| formula | space group | case | theory | computed band gap [eV] | expt. |
|---|---|---|---|---|---|
| (10-10) Ni5Mo surface | P-62m | d_slab = 15.1 Å | DFT (r2SCAN) | 0.00 | - |
| YClBr2 | C2/m | sheet, 1 layer | HISS | 6.02 | - |
| (010) Pb3SSe2 surface | P21/m | d_slab = 6.4 Å | hybrid DFT (HSE06) | 1.18 | - |
| SnGe2SiO8 | P2/m | - | QSGW | 5.40 | - |
| (001) BiSnAu2 surface | Pmmn | d_slab = 7.8 Å | HISS | 0.00 | - |
| (110) Al3Rh2Ir surface | P4/mmm | d_slab = 8.4 Å | DFT (r2SCAN) | 0.00 | - |
| (010) anticotunnite dimagnesium silicide surface | - | d_slab = 6.3 Å | DFT (r2SCAN) | 0.00 | bulk Mg2Si (cubic, Fm-3m): band gap = 0.77 eV |
| HfZr3S8 | P2/m | - | HSE03 | 1.49 | - |